First-principles data

Eu2Sc2CAs2 (P-6m2, no. 187) by DFT (r2SCAN) -> largest on-site spin moment 6.459 μB
HfTaSe2Te2, nanosheet, uniaxial Δa/a0 = +4%, with a the shortest lattice vector by DFT (PBE) -> density of states N(E) averaged over approximately EF ± 0.2 eV 0.479 states/eV per atom
rhombohedral Sb, (0001) plane strained biaxially by +1% by SevenNet-0 (machine-learned potential) -> lowest optical phonon frequency at Γ (imaginary shown as negative) 92.89 cm⁻¹
TiMo6 (Fmmm, no. 69), (010) plane strained biaxially by -1.6% by EAM (force field) -> strain-induced change in total energy 11.05 meV per atom, ⟨σ∥⟩ (tension positive) -7.169 GPa
GaAlNP (R3m, no. 160), 10 GPa by PBEsol+D3(BJ) (remark: without LO-TO splitting) -> highest phonon wavenumber at q = 0 (without LO–TO splitting) 584 cm⁻¹
ZnIn2Se4 (I-4, no. 82), (001) plane strained biaxially by -1% by PET-OMAD-S (machine-learned potential) -> lowest optical phonon frequency at Γ (imaginary shown as negative) 64.70 cm⁻¹
RbMoIn2F6 (Fm-3m, no. 225) by PBE0@PBE -> largest on-site spin moment 2.438 μB
ZrMoCN (R3m) by SevenNet-0 (machine-learned potential) -> stiffness matrix element C44 58.80 GPa, Poisson's ratio from the Hill-averaged bulk and shear moduli 0.396, isotropic aggregate VP 5.968 km s⁻¹, polycrystalline shear wave velocity 2.477 km s⁻¹, Debye temperature (elastic) 372.4 K